Calculations on HCHO adsorbed on the (111) surface of Ir precovered with 2.5 Me-amd per nm² (1.61 nm² cell, Me-amd: N,N'-dimethylacetamidinate) with rev-vdW-DF2 yield a sum of net atomic Bader charges over the adsorbate of -0.56 e, a ΔWF on adsorption of 0.02 eV and an upper end of the adsorbate's harmonic vibrational spectrum of 2917 cm-1. With rev-vdW-DF2, we obtain for CH2 adsorbed on a (111) rhodium surface already carrying 1.9 acetylacetonate groups per square nanometer (1.57 nm² cell, acac: acetylacetonate) a sum of net atomic Bader charges over the adsorbate of -0.27 e, a ΔWF on adsorption of -0.06 eV and an upper end of the adsorbate's harmonic vibrational spectrum of 2939 cm-1.